Calculated properties

r2SCAN predicts that tetragonal Co₈Pt [I4/mmm] has a density of 10.74 g/cm³, an energy above competing phases of 35 meV/atom, a cohesive energy of 4.85 eV/atom and a states at Fermi level of 0.71 per eV per atom.

r2SCAN+rVV10 gives the (110) surface of Cs2Au3Bi5 [Ibam] a surface energy of 0.42 J/m2.

r2SCAN predicts that Ca4Ta2O9 [P-3c1] has a density of 5.48 g/cm³, an energy above competing phases of 16 meV/atom and a cohesive energy of 6.65 eV/atom.

r2SCAN gives the (01-15) facet of η-Hf₃N₂ [R-3m] a work function of 3.27 eV.

r2SCAN gives RbScO2 [R-3m] a formation energy of -2.94 eV/atom.

HSEsol predicts that orthorhombic SrS₃ [Aea2] has a computed band gap of 1.96 eV.

r2SCAN predicts that Y4Co4Ga [C2/m] has a formation energy of -0.22 eV/atom.

r2SCAN+U predicts that monoclinic V₄Mo₂O₁₃ [C2/m] has a bulk modulus of 168 GPa.